Calculated properties

ωB97M-V//ωB97X-D3(BJ) gives the gas-phase dissociative ionization e⁻ + 2-C4F6 → CF3CCCF2 + F⁺ + 2 e⁻ (parent molecule: hexafluoro-2-butyne) a thermochemical threshold energy at 0 K of 22.33 eV.
rev-vdW-DF2 gives MoF6 adsorbed on Mo(110) precovered with 3.6 CH3 per nm² (1.12 nm² cell) (remark: it may split as it lands) a shortest bond from adsorbate F to surface Mo of 2.11 Å and a longest Mo-F bond length within the adsorbate of 2.09 Å.
transition-state theory with Eckart tunneling on ωB97M-V//ωB97X-D3(BJ) predicts that Zn(CH3)2 + N2H4 → Zn(NH2NH)(CH3) + CH4 (gas-phase protonolysis) (remark: this method missed its lab check on rates) has a log10 of the reaction probability per collision (100 °C, high-pressure limit) of -18.0, a log10 of the reaction probability per collision (200 °C, high-pressure limit) of -15.3, a log10 of the reaction probability per collision (300 °C, high-pressure limit) of -13.3 and a log10 of the reaction probability per collision (400 °C, high-pressure limit) of -11.9.
r2SCAN-D4//ωB97X-D3(BJ) gives the gas-phase dissociative electron attachment e⁻ + Me2NNH2 → CH3NNH2 + CH3⁻ (parent molecule: 1,1-dimethylhydrazine) (remark: not checked against measurements) a thermochemical threshold energy at 0 K of 2.43 eV.
r2SCAN gives an extra Sr atom in OSG (SiCOH) with a methyl group on every Si (net charge 0, mean of per-cell minimum-energy sites) (remark: this method missed its lab check; the glass is a bond-switching model) a distance from Sr to its nearest atom of 2.30 Å.
ωB97M-V//r2SCAN+rVV10 gives the reaction HfCl4 → HfCl3* + Cl* (opening one of the surface's Si-O bonds) on dried a-SiO2 with strained, exposed Si sites and 1.4 free OH/nm² (supercell area of 1.45 nm²) (remark: not checked against measurements; one patch of a glass that a learned potential made; the slab has a lower form) a reaction energy (from the separated reactants to the adsorbed products) of -2.95 eV.
PBEsol ΔSCF on r2SCAN+rVV10 geometries predicts that a C atom (bonded to 3 H and Si; one of 3 alike) of intact adsorbed SiMe3Cl on surface-hydroxylated m-HfO2(-111) (2.3 OH_t and 2.3 OH_br per nm²) (coverage = 0.76/nm2) (remark: its lab check passed, but had no case like this; at best metastable, as a reacted form is lower) has a core-level C 1s binding energy (from the vacuum level of the adsorbate-free surface, calibrated to one measured line) of 289.51 eV.
DD-PBE0 on HSE06 geometries gives Mn on Ga's site in wurtzite GaN (P63mc) (charge -1, spin 5/2, about C3v symmetry, nucleus: Ga with 4 N at 1.95 Å, 5.18 Å from the atom with the most spin) a quadrupole coupling eQVzz/h of ⁶⁹Ga of -1.46 MHz and a net spin on the atom (in its Voronoi cell) of 0.002 electrons.